## Ni4Co25 (I-43m, #217)
r2SCAN, from the optical spectrum results
ħω_p (Drude): 5.06 eV

## TiNa2Se3 (C2/m, #12)
r2SCAN+rVV10 results
crystallographic density D_x: 4.15 g/cm³
formation energy with respect to competing phases: -23 meV per atom
atomisation energy per atom: 3.90 eV atom⁻¹